formula & symmetry & system & theory & remark & result \\
\hline
hexagonal CrPt$_5$ & P-62m, hexagonal & - & r2SCAN-L & - & density of states within about 0.4 eV of the Fermi level 1.285 states/eV per atom; spin polarisation near the Fermi level 42.13 %; largest spin moment on one atom 2.988 μB \\
thortveitite-type Mn2P2O7 & C2/m & Fe substituting for Mn, 1 in 8 & DFT-PBEsol & not the ground state & net spin moment of the cell 39 μB; largest spin moment on one atom 4.307 μB \\
orthorhombic InAl$_2$As$_3$ & Pmn2$_1$, orthorhombic & (100)-oriented surface, film thickness 12.3 Å & HISS & - & ionization energy 5.92 eV \\
CaLa2Ni2 & Cmmm & (100) surface, 8.3 Å film & DFT (r2SCAN) & - & density of states within about 0.2 eV of the Fermi level 0.943 states/eV per atom \\
BaCuGe$_3$ & - & (100) film, film thickness ~9 Å, plane indexed on the ordered lattice, Au replacing the outermost Cu atoms & optPBE-vdW & doubtful & density of states within about 0.2 eV of the Fermi level 0.296 states/eV per atom \\
TaPt$_2$ & - & (001) film, ~8 Å thick ({11-20} of the parent hexagonal lattice), outermost Ta replaced by Al & DFT-PBEsol & - & density of states within about 0.2 eV of the Fermi level 0.599 states/eV per atom \\
Pt3Al & Pm-3m & Cd substituting for Al, 1 in 8 & SOGGA & - & density of states within about 0.4 eV of the Fermi level 0.615 states/eV per atom \\
B2 MnRh & - & - & PBEsol+DMFT & - & largest lasting moment of a d shell in the paramagnet 3.727 μB; largest instantaneous moment of a d shell 3.868 μB \\
trigonal In$_3$Ga$_5$Se$_4$S$_4$ & P3m1, trigonal & Br substitutional on Se (BrSe) (site 2 of 4), site fraction 1/12 & r2SCAN+D3(BJ) & - & lattice constant a 3.738 Å; lattice constant c 32.93 Å; mean distance from the doped site to its 3 nearest neighbours 2.897 Å; change in volume per atom 0.574 % \\
monoclinic NbSe$_2$Br$_2$ & C2/m, monoclinic & sheet, 1L nanosheet & rVV10 & - & mean electron mass 1.00 m_e \\
tetragonal Ti$_2$IrGe$_2$ & P4/mnc, tetragonal & - & DFT (LDA) & doubtful: it includes the strain energy of another functional's geometry & energy of formation -0.69 eV/atom \\
orthorhombic CaPb$_2$Te$_3$ & Immm, orthorhombic & (010)-oriented surface, film thickness 9.6 Å & vdW-DF3-opt1 & doubtful: it includes the strain energy of another functional's geometry & surface energy 0.40 J/m2 \\